compound & symmetry & system & functional & remark & result \\
\hline
BiFe2AlO6 & R3 & - & DFT (PBE) & - & hole effective mass (harmonic mean over directions) 1.528 m₀; largest local spin magnetic moment μ_spin 3.530 μ_B \\
Y3Si6N11 & P4bm & (001) biaxial strain, ε = +3% & r2SCAN meta-GGA & - & hole effective mass (harmonic mean over directions) 1.960 m₀; strain energy per atom 24.57 meV atom⁻¹; direction-averaged in-plane stress σip (positive for tension) 10.87 GPa \\
CdMnSe2 & Pm & (100) biaxial strain, ε = +3% & AM05 & doubtful & hole effective mass (harmonic mean over directions) 0.356 m₀ \\
HfTiS4 & P3m1 & - & r2SCAN+D3(BJ) & - & hole effective mass (harmonic mean over directions) 0.698 m₀; arithmetic mean of the Voigt and Reuss shear moduli 25.12 GPa; Hill-averaged Young's modulus 62.54 GPa; C11 153.2 GPa; C12 30.68 GPa \\
GeZn6O7 & C2/m & - & DFT-LDA & - & hole effective mass (harmonic mean over directions) 1.165 m₀ \\
Ba2InTaO6 & P4/mmm & - & DFT (PBE) & doubtful & hole effective mass (harmonic mean over directions) 0.658 m₀ \\
Li2GeS3 & Cc & - & DFT (PBEsol) & doubtful & hole effective mass (harmonic mean over directions) 0.769 m₀ \\
SrO & P4/nmm & - & r2SCAN+rVV10 & doubtful & hole effective mass (harmonic mean over directions) 1.481 m₀ \\
ScBN2 & P3m1 & - & DFT (PBEsol) & - & hole effective mass (harmonic mean over directions) 1.088 m₀ \\
Cs4InNbBr12 & R-3m & +1.6% uniaxial strain along [11-20], other dimensions held & DFT (PBEsol) & - & hole effective mass (harmonic mean over directions) 2.298 m₀ \\
WMoSe2Te2 & Imm2 & +1% uniaxial strain along [001] & DFT (PBE) & - & hole effective mass (harmonic mean over directions) 1.103 m₀ \\
Pd3Nb2Se8 & Pbam & - & TPSS & doubtful & hole effective mass (harmonic mean over directions) 0.810 m₀ \\
Pb6SeTe5 & P2/m & - & DFT (PBE) & doubtful & hole effective mass (harmonic mean over directions) 0.115 m₀ \\
MgSnSiO5 & Amm2 & +1.6% axial strain in the [001] direction & r2SCAN+SOC & - & hole effective mass (harmonic mean over directions) 2.773 m₀; strain energy per atom 1.865 meV atom⁻¹; uniaxial normal stress (compression negative) 3.338 GPa \\
WMo2S6 & P3m1 & +1% axial strain in the [11-20] direction & DFT (PBEsol) & - & hole effective mass (harmonic mean over directions) 0.639 m₀ \\
trigonal Ge2Sb2Te5 & - & - & rev-vdW-DF2 & doubtful: the gap is so narrow that the bands may be inverted & hole effective mass (harmonic mean over directions) 0.040 m₀ \\
CaSrHf2O6 & Amm2 & - & r2SCAN meta-GGA & - & hole effective mass (harmonic mean over directions) 1.284 m₀ \\
HfTiO4 & I-4m2 & (110) biaxial strain, ε = +0.5% & SCAN & doubtful & hole effective mass (harmonic mean over directions) 2.529 m₀ \\
SnSiO4 & P63 & - & DFT (PBE) & - & hole effective mass (harmonic mean over directions) 2.726 m₀ \\
CaFCl & P4/nmm & (001) biaxial strain, ε = +0.75% & DFT-LDA & doubtful & hole effective mass (harmonic mean over directions) 1.332 m₀ \\
PdP2 & C2/c & under biaxial strain of +1.5% in the (001) plane, other dimensions fixed & DFT (PBEsol) & - & hole effective mass (harmonic mean over directions) 0.814 m₀; strain energy per atom 6.871 meV atom⁻¹; direction-averaged in-plane stress σip (positive for tension) 4.393 GPa \\
ScBa2TaO6 & Amm2 & - & r2SCAN meta-GGA & doubtful & hole effective mass (harmonic mean over directions) 1.681 m₀ \\
PbSrTi2O6 & P4/mmm & - & DFT (PBE) & - & hole effective mass (harmonic mean over directions) 0.506 m₀ \\
LaLuO3 & P3m1 & - & DFT (PBEsol) & doubtful & hole effective mass (harmonic mean over directions) 1.087 m₀ \\
calcite-type ZnCO3 & - & - & DFT-LDA & - & hole effective mass (harmonic mean over directions) 1.656 m₀ \\
Bi2ZrWO8 & C2 & (010) biaxial strain, ε = +2.4% & DFT (PBE) & - & hole effective mass (harmonic mean over directions) 0.863 m₀ \\
Al5BN6 & R3 & - & r2SCAN+rVV10 & - & hole effective mass (harmonic mean over directions) 0.705 m₀ \\
In6AlP5As2 & R3m & - & LAK & - & hole effective mass (harmonic mean over directions) 0.258 m₀ \\
K2AuYCl6 & Fm-3m & - & DFT (PBE) & - & hole effective mass (harmonic mean over directions) 0.847 m₀ \\
HfSiC2 & R3m & under biaxial strain of +3% in the (0001) plane, other dimensions fixed & DFT (PBEsol) & doubtful & hole effective mass (harmonic mean over directions) 2.449 m₀; strain energy per atom 26.98 meV atom⁻¹ \\
YLuSi2O7 & C2/m & - & revTPSS & doubtful & hole effective mass (harmonic mean over directions) 2.598 m₀ \\
Ga5AlP5As & Cm & under 1.5 GPa pressure & DFT (PBE) & - & hole effective mass (harmonic mean over directions) 0.217 m₀ \\